First-principles data

Crystal & Case & Theory & Remark & WF [eV] \\
\hline
PbZrSe2Te & sheet & DFT (LDA) & doubtful & 5.67 \\